First-principles data

EAM (force field) run on Pd7Pb [Fm-3m] finished: lowest zone-center optical phonon frequency (negative if imaginary) = 38.53 1/cm
PET-OMat-S (machine-learned potential) run on PbHgZnSe3 [P3m1] finished: lowest zone-center optical phonon frequency (negative if imaginary) = 10.68 1/cm
PET-MAD-S 1.6 (machine-learned potential) run on Rb3TaCO8 [Cm] finished: lowest zone-center optical phonon frequency (negative if imaginary) = 57.54 1/cm
PET-OMat-S (machine-learned potential) run on Cr2VWN4 [P3m1] finished: lowest zone-center optical phonon frequency (negative if imaginary) = 88.36 1/cm
rev-vdW-DF2 run on SnTeSe4 [C2/m] finished: lowest zone-center optical phonon frequency (negative if imaginary) = 49.02 1/cm
r2SCAN meta-GGA run on Ge3Si [P21/m], +2% (001) biaxial strain finished: lowest zone-center optical phonon frequency (negative if imaginary) = 68.84 1/cm
MACE-MPA-0 (machine-learned potential) run on Ba2TlNbO6 [R-3] finished: lowest zone-center optical phonon frequency (negative if imaginary) = 14.04 1/cm
vdW-DF-cx run on LaCu3Al2 [P6/mmm] finished: lowest zone-center optical phonon frequency (negative if imaginary) = -45.51 1/cm